{"formula": "Cu3Co2Pt4", "sg": "#12", "xc": "DFT-r2SCAN", "avg. distance from Cu to its 12 NNs [Å]": 2.661}
{"formula": "Cu3Au2Sn", "sg": "#5", "xc": "DFT-r2SCAN", "avg. distance from Cu to its 12 NNs [Å]": 2.792}